{"formula": "Zn₃Se₂Te", "sg": "P3̄m1, no. 164", "xc": "PBEsol", "wavenumber of the lowest-lying optical phonon at the Brillouin zone centre (negative if imaginary) [cm-1]": 36.54}
{"formula": "ZrTiN2", "sg": "P4/mmm", "xc": "PBEsol", "wavenumber of the lowest-lying optical phonon at the Brillouin zone centre (negative if imaginary) [cm-1]": 225.2}
{"formula": "ordered MgSn₀.₅Ge₀.₅O₃", "sg": "R3, no. 146", "xc": "MACE-MPA-0 (machine-learned potential)", "wavenumber of the lowest-lying optical phonon at the Brillouin zone centre (negative if imaginary) [cm-1]": 159.3}
{"formula": "ordered In₀.₃₇₅Al₀.₆₂₅P", "sg": "P3m1, no. 156", "xc": "PET-MAD-S 1.6 (machine-learned potential)", "wavenumber of the lowest-lying optical phonon at the Brillouin zone centre (negative if imaginary) [cm-1]": 34.16}